Computed values

| Compound | System | Functional | Remark | Result |
|---|---|---|---|---|
| amorphous InGaZnO4 of low density (5.53 g/cm³) | random O atom, defect-free | r2SCAN with a full core hole | such values missed their lab check; a learned potential made the glass | 1σ width of the distribution of O K-edge spectral centroids over 32 absorbing sites 0.19 eV; centroid of the O K-edge X-ray absorption spectrum from 528 to 548 eV, broadened by 1 eV, aligned to the experimental peak of ZnO and averaged over the 4 O sites coordinated by 2 In and 1 Ga 538.48 eV; mean O K-edge centroid energy for O bonded to 2 In, 1 Ga and 1 Zn (3 sites, 528–548 eV window, 1 eV broadening, calibrated against the experimental ZnO peak) 538.41 eV; centroid of the O K-edge X-ray absorption spectrum from 528 to 548 eV, broadened by 1 eV, aligned to the experimental peak of ZnO and averaged over the 3 O sites coordinated by 2 In and 2 Zn 538.30 eV; mean O K-edge centroid energy for O bonded to 1 In, 1 Ga and 1 Zn (8 sites, 528–548 eV window, 1 eV broadening, calibrated against the experimental ZnO peak) 538.58 eV; mean O K-edge centroid energy for O bonded to 1 In, 1 Ga and 2 Zn (3 sites, 528–548 eV window, 1 eV broadening, calibrated against the experimental ZnO peak) 538.67 eV |
| non-crystalline In–Ga–Zn oxide with [In]:[Ga]:[Zn] = 4:1:1 | random O atom, defect-free | r2SCAN with half a core hole | such values missed their lab check; a learned potential made the glass | 1σ width of the distribution of O K-edge spectral centroids over 32 absorbing sites 0.32 eV; centroid of the O K-edge X-ray absorption spectrum from 528 to 548 eV, broadened by 1 eV, aligned to the experimental peak of ZnO and averaged over the 7 O sites coordinated by 2 In and 1 Ga 538.68 eV; mean O K-edge centroid energy for O bonded to 2 In, 1 Ga and 1 Zn (3 sites, 528–548 eV window, 1 eV broadening, calibrated against the experimental ZnO peak) 538.38 eV; O K-edge XAS centroid (528–548 eV, 1 eV broadening, calibrated to the measured ZnO peak, averaged over the 3 O sites bonded to 3 In) 538.42 eV; centroid of the O K-edge X-ray absorption spectrum from 528 to 548 eV, broadened by 1 eV, aligned to the experimental peak of ZnO and averaged over the 8 O sites coordinated by 3 In and 1 Zn 538.45 eV; O K-edge XAS centroid (528–548 eV, 1 eV broadening, calibrated to the measured ZnO peak, averaged over the 3 O sites bonded to 4 In) 538.21 eV |